First-principles data

r2SCAN run on interstitial H near the interface of amorphous Al2O3 on amorphous Si3N4, 4.6 Å into the amorphous Al2O3 from interface 1, bonded to 1 O at charge +1, bonded to 1 Al at charge -1 (remark: one site in one model; a metastable level in HSE06; the H stays a proton, with its electrons on the stack's own atoms; its depth differs with its charge; the same calculation in HSE06 missed its lab check) finished: thermodynamic charge-state transition energy (+1/0) measured from the valence band top of amorphous Si3N4 = 1.95 eV
TASK run on Sb substituting for Si near the interface of SiO2 on Si3N4, site in the amorphous SiO2 film, 1.3 Å off interface 2, bonds to 1 nitrogen and 3 oxygen (remark: one site in one model; one charge is only metastable; the same calculation in HSE06 missed its lab check) finished: thermodynamic charge-state transition energy (+1/0) measured from the valence band top of amorphous Si3N4 = -0.37 eV